Computed values

* CdGePAs (Cc): r2SCAN lattice parameter a 8.303 angstrom, b 8.310 angstrom, c lattice constant 6.867 angstrom
* CoIr2W (Ama2, No. 40): PBEsol lattice parameter a 4.292 angstrom, b 9.319 angstrom, c lattice constant 5.362 angstrom, density ρ 19.43 g/cm^3, ⟨d_NN⟩ 2.606 angstrom, mean Ir–neighbor distance (12 nearest neighbors) 2.671 angstrom
* PoHgSe2 (C2/m): HSE06+D3 lattice parameter a 8.027 angstrom, b 4.065 angstrom, c lattice constant 7.494 angstrom, density ρ 8.104 g/cm^3, ⟨d_NN⟩ 2.601 angstrom, conventional unit-cell parameter β 108.0 °
* Nb7C3N4 (P-6m2), P substituting for N (site 2 of 2), 8.33% P: r2SCAN lattice parameter a 3.018 angstrom, c lattice constant 20.20 angstrom, average bond length at the dopant site (6 nearest neighbors) 2.392 angstrom, relative change in mean atomic volume 2.292 %
* Al3As6Ga2In (Pmm2, No. 25), Si atom occupying an In lattice site (Si_In), 1-in-4 replacement: r2SCAN lattice parameter a 4.041 angstrom, b 12.20 angstrom, c lattice constant 5.716 angstrom, average bond length at the dopant site (4 nearest neighbors) 2.409 angstrom, relative change in mean atomic volume -0.955 %
* Cd4Zn3S5Te2 (R3m): r2SCAN lattice parameter a 4.119 angstrom, c lattice constant 72.32 angstrom
* BGaTa4 (P4/mcc, No. 124): r2SCAN lattice parameter a 6.037 angstrom, c lattice constant 4.993 angstrom, density ρ 14.68 g/cm^3, ⟨d_NN⟩ 2.446 angstrom, minimum atomic pair distance r_min 2.435 angstrom
* HfSe (I41md): r2SCAN lattice parameter a 3.550 angstrom, c lattice constant 12.28 angstrom
* FeLa2LiO6 (R-3, No. 148), Hf atom occupying a La lattice site (Hf_La), 1-in-8 replacement: r2SCAN (remark: not the ground state) lattice parameter a 5.455 angstrom, c lattice constant 13.10 angstrom, average bond length at the dopant site (9 nearest neighbors) 2.438 angstrom, relative change in mean atomic volume 0.356 %
* SnGe2Si5 (Amm2), Ga substituting for Sn, 1 in 4: r2SCAN lattice parameter a 3.933 angstrom, b 7.955 angstrom, c lattice constant 11.27 angstrom, average bond length at the dopant site (4 nearest neighbors) 2.398 angstrom, relative change in mean atomic volume -1.559 %
* IrO4W (Cmmm, No. 65): PBEsol lattice parameter a 6.539 angstrom, b 6.684 angstrom, c lattice constant 3.018 angstrom
* As4Ni2Pd2TiZr2 (P1, No. 1): r2SCAN lattice parameter a 3.835 angstrom, b 6.456 angstrom, c lattice constant 7.376 angstrom